First-principles data

PBEsol gives VGaS$_4$ (space group Cmcm) (-0.8% (001) biaxial strain) an E(ε) − E(0) of 0.841 meV/atom and an avg. in-plane stress (+ = tension) of -0.791 GPa.